A Ga atom (bonded to 4 O; 3.29 Å from the defect) at an O vacancy holding one H (charge -1; as H on metal; the missing O was bonded to 2 In, 1 Ga and 1 Zn; nearest metals In at 1.6 Å, In at 2.0 Å, Zn at 2.2 Å, Ga at 3.3 Å and Ga at 3.4 Å) in amorphous form of InGaZnO4 was studied in r²SCAN (remark: not checked against measurements; a learned potential made the glass; metals trap two of the electrons, and in HSE06 such forms are almost never as stable as charge +1; without the cell's charged background, about 0.2 eV higher per unit of positive charge; with the core hole its sign may differ), where its initial-state contribution to the Ga 1s binding energy shift from the average over Ga atoms in the defect-free film equals -0.29 eV and its initial-state contribution to the Ga 1s binding energy shift, referenced to the same atom with no defect present equals -0.03 eV.